First-principles data

With PBEsol, we obtain for tetragonal Cd2GeSiSb4 (#82) (at a pressure of 3 GPa) (remark: without LO-TO splitting) an ω_max(Γ) of 346 cm-1.
With r2SCAN, we obtain for monoclinic yttrium scandium indium nitride (YSc2In2N5) (#12) a transverse acoustic velocity vT in polycrystalline form of 4.239 km s⁻¹ and a Debye temperature from elastic constants of 602.0 K.
Calculations on Al3BN2P2 (P-4m2) with PET-OMAD-S (machine-learned potential) yield a V/N of 12.8 Å³/atom.
Calculations on orthorhombic hafnium tantalum palladium antimonide (Hf3TaPd2Sb6) (#42) with PBEsol yield a ΔEf of -0.44 eV/atom.
Calculations on YRh2AlGa (Fmm2) with PBEsol yield a DOS within ~0.4 eV of EF of 0.482 states/eV per atom, a highest phonon frequency at q = 0 for the cell used in the calculation of 363.3 cm-1 and a formation energy referenced to the I4/mmm phases of YRh2Ga2 and YRh2Al2 of -6.711 meV/atom.
Calculations on tetragonal intermetallic CrPt2Pd (#123) with vdW-DF-cx yield a DOS within ~0.2 eV of EF of 1.250 states/eV per atom, a mean Fermi velocity ⟨vF⟩ of 2.831 10⁵ m/s, a spin polarization around the Fermi energy of 57.87 % and a maximum local spin moment of 2.655 Bohr magnetons.
With PBEsol, we obtain for BaLiIn3 (I-4m2) (on the lattice of BaZnIn3) a DOS within ~0.2 eV of EF of 0.441 states/eV per atom.
With LDA, we obtain for tetragonal strontium magnesium oxide (SrMgO2) (#129) an electron effective mass m* of 0.42 mₑ.